Simulation summary

1. Mg4SSe2Te in I-42m, #121: PET-MAD-S 1.6 (machine-learned potential) V/N 27.0 Å^3/atom